Crystal & Space group & Case & Functional & Average nearest-neighbour interatomic distance [Å] & Film thickness t from the outermost nuclear positions [Å] & Minimum nearest-neighbour distance [Å] \\
\hline
(0001)-oriented Ag6Al surface & No. 148 & 9.3 Å slab & DFT-r2SCAN & 2.826 & 7.110 & 2.807 \\